low-cristobalite SiO₂ (101) facet carrying trimethylsilyloxy groups at 2.4/nm² and OH at 2.4/nm², surface C atom (bonded to 3 H, and to O of the adsorbate; 1.2 Å below the adsorbate-free surface's top heavy atom) beside reacted H2O2 (split into CH4O (with CH3 from the slab, with no bond to the surface) and OH (on Si)), coverage = 0.61/nm2 | PBEsol ΔSCF on r²SCAN+rVV10 geometries (remark: its lab check passed, but had no case like this; one of several forms of this termination; other products may be lower) | BE(C 1s) relative to E_vac of the surface prior to adsorption (single-line experimental calibration) 290.81 eV